{"formula": "rhombohedral In3Al2PAs4(11-20) slab", "sg": "R3m", "case": "6.3-Å-thick slab", "xc": "SCAN", "electron affinity [eV]": 4.67}